{"formula": "ordered CaSe₀.₅S₀.₅", "sg": "P6̄m2, hexagonal", "xc": "DD-RSH-CAM with spin-orbit coupling", "calculated energy by which the lowest direct gap exceeds the band gap with the DD-RSH-CAM functional [eV]": 0.35}
{"formula": "cristobalite-like GeSe₂", "sg": "I4̄2d, tetragonal", "xc": "DD-RSH-CAM with spin-orbit coupling", "calculated energy by which the lowest direct gap exceeds the band gap with the DD-RSH-CAM functional [eV]": 0.37}
{"formula": "KAgHgGeS4", "sg": "I-4", "xc": "DD-RSH-CAM with spin-orbit coupling", "calculated energy by which the lowest direct gap exceeds the band gap with the DD-RSH-CAM functional [eV]": 0.49}
{"formula": "Ga₂Lu₂SrOS₆", "sg": "P312, trigonal", "xc": "DD-RSH-CAM with spin-orbit coupling", "calculated energy by which the lowest direct gap exceeds the band gap with the DD-RSH-CAM functional [eV]": 0.30}